## monoclinic NaZrO₃ in #12
r2SCAN results
mean separation ⟨d⟩ between sodium and its 7 closest neighbors: 2.630 Å